CaPdSn4 (No. 65) by r²SCAN -> DOS at E_F 0.37 per eV per atom